Calculated properties

am-InGaZnO4 with a surface OH concentration of 6.9 per nm², O atom (in ClMoO2; bonded to Mo; accepting an H bond from O; one of 2 alike) of reacted MoO2Cl2 (split into ClMoO2 (on O) and Cl (on Ga)), coverage 0.86 per nm² by PBEsol ΔSCF on r2SCAN+rVV10 geometries (remark: not checked against measurements; one small patch, and a learned potential made the glass; the surface is metastable, as it has a lower form; other products may be lower) → ΔE_B(O 1s) relative to Mo-bonded O in MoO2Cl2 gas -2.43 eV
SiO2 (amorphous, dried, strained and exposed Si, free OH: 1.4/nm²), O atom (in C3H9HfO3; bonded to C and Hf; accepting an H bond from O; one of 2 alike) of reacted Hf(OMe)4 (split into C3H9HfO3 (on O and Si) and CH3O (on Si)), coverage 0.69 per nm² by PBEsol ΔSCF on r2SCAN+rVV10 geometries (remark: not checked against measurements; one small patch, and a learned potential made the glass; the surface is metastable, as it has a lower form; other products may be lower) → O 1s core-level shift (CLS) from the O with bonded neighbors C and Hf in an isolated Hf(OMe)4 molecule -0.32 eV